Computed values

Calculations on a Ga atom (with a share of the trapped electrons; neighbours O at 1.86, 1.91 and 1.96 Å; nearest metal Ga at 2.42 Å; 1.7 Å from the defect) at an O vacancy (charge 0; the missing O was bonded to 3 Ga; nearest metals Ga at 1.7 Å, Ga at 2.2 Å, Ga at 2.2 Å, Ga at 3.4 Å and Ga at 3.5 Å) in amorphous In-Ga oxide (In:Ga = 1:5) with LAK ΔSCF on r2SCAN geometries (remark: not checked against measurements; a learned potential made the glass; includes a lasting rearrangement of the glass) yield a Ga 2p BE shift vs. mean Ga BE of the defect-free film of -0.28 eV.

Calculations on a Ga atom (bonded to 2 N at 1.87 to 1.91 Å, 1 O at 1.93 Å and 1 F at 2.08 Å; bonded to the added F; 0.7 Å into the GaN from the interface at the Ga face (0001) of GaN) at an N vacancy with added F (charge +2; 1.4 Å into the GaN from the interface at the Ga face (0001) of GaN) in a stack of slab of GaN with SiO2-covered polar faces with r2SCAN ΔSCF on HSE06 geometries (remark: atoms' shifts narrowly missed their lab check; one small model of the interface; a final state kept from drawing electrons into an empty level) yield a Ga 2p XPS peak shift towards higher binding energy from the mean peak position inside defect-free GaN of 2.18 eV.